First-principles data

Ta-doped Σ5 (210)[001] symmetric tilt grain boundary of bcc W, substituting on the most open W site, one solute atom per 0.90 nm² by r²SCAN (remark: this method missed its lab check) -> E$_{seg}$ vs. substitutional solute in bulk W (E$_{seg}$ < 0: segregation favored) -0.34 eV